SevenNet-0+D3(BJ) (machine-learned potential) predicts that Cu2ScInW4O16 in C2 has a volume of 11.8 Å³/atom.
r2SCAN gives post-perovskite MgGeO3 in Cmcm (+2.25% uniaxial strain along [010]) an energy relative to the unstrained cell of 4.709 meV/atom and a uniaxial stress, positive in tension of 7.358 GPa.
HSE06 predicts that Pt2SeS in Fmmm (-2.25% uniaxial strain along [100], other dimensions held) has a lowest optical phonon at the zone centre (negative if imaginary) of 81.58 cm⁻¹.
r2SCAN predicts that CaIr2O6 in P-31m has a magnetic moment of 0.44 μB/atom.
r2SCAN gives W3S8O in Cmmm (at 2 GPa) (remark: without LO-TO splitting) a highest zone-center phonon of 531 cm-1.
GFN1-xTB (tight binding) gives Ge7Si3 in R3m (remark: doubtful: the gap is so narrow that the bands may be inverted) a hole mass (harmonic mean over directions) of 0.089 m_e.
PBEsol gives HfNb5Pd2 in Immm a transverse speed of sound in a polycrystal of 2.220 km/s and an elastic Debye temperature of 289.3 K.
r2SCAN+rVV10 gives SnGe3SeTe3 in Pm (-1% biaxial strain in the (001) plane) (remark: without LO-TO splitting) a highest zone-center phonon of 214 cm-1.
PBEsol predicts that BaMgAg2V2O8 in P-3 has a theoretical smallest direct gap of 2.858 eV.
SOGGA gives Mg3BAsO3 in P63/mmc a theoretical smallest direct gap of 0.749 eV.
r2SCAN gives YAgAs in P63/mmc (on the lattice of YPdAs) a resistivity from phonons at 300 K (in the basal plane) of 72.73 μΩ cm, a resistivity from phonons at 300 K (along c) of 51.98 μΩ cm, an electron-phonon coupling constant λ of 0.827 and an electrons' mean free path at 300 K of 2.431 nm.
SevenNet-0 (machine-learned potential) gives Ba2InO4 in I4/mmm a formation energy of -2.08 eV/atom.
r2SCAN+D3(BJ)-ATM predicts that yavapaiite-type SrGeP2O8 in C2/m (-1% uniaxial strain along [010]) has a mean electronic relative permittivity of 2.797 and a long-wavelength refractive index (mean over directions) of 1.672.
PBEsol+U gives LiRuF6 in P312 (remark: without LO-TO splitting) a highest zone-center phonon of 642 cm-1.
LDA predicts that MgRhPdZn in F-43m has a lowest optical phonon at the zone centre (negative if imaginary) of 167.6 cm⁻¹.
r2SCAN gives CaPt3Al2 in P6/mmm a resistivity times mean free path, ρλ (along c) of 7.187 10⁻¹⁶ Ω m².